Q: What does r2SCAN+rVV10 with HSE06 band edges give for strontium selenide (100) grown on AlGaAs2(100) [zincblende (110)]?
A: The VBO (SrSe relative to AlGaAs2) is -0.850 eV and the CBO (SrSe relative to AlGaAs2) is 0.340 eV.

Task: estimate the r2SCAN with HSE06 band edges result for the interface between tantalum nitride and gallium antimonide (100) (remark: this method failed a lab check: a barrier's change between two contacts on one III–V crystal; this method failed a lab check: a barrier's change between two nitrides or other such compounds on Si or Ge).
Answer: n-type barrier height 0.551 eV and p-type barrier height -0.0135 eV